{"formula": "AsCeNi", "sg": "P63/mmc", "xc": "r²SCAN", "largest spin moment on one atom [μB]": 0.802}
{"formula": "AsGa3Sb2 (100)", "sg": "I-4m2", "case": "8.4 Å film", "xc": "PET-OMAD-S (machine-learned potential)", "surface energy [J/m²]": 0.53}